First-principles data

B3LYP-D4/C-PCM predicts that the first transition state in the aqueous cleavage of the Ge-O bond of Ge(OH)F2-OSiH3 (a cluster model of SiGe's oxide) by HF (3 further explicit waters, etchant at 1 mol/L, associative path; at this point: Ge-F forms and 2 H transfers) has a germanium–oxygen separation along the bond to the leaving group of 1.755 Å, an imaginary frequency magnitude of 116 cm^-1, a forming Ge–F bond distance of 2.432 Å and an angle between the forming bond and the leaving-group bond of 80 degrees.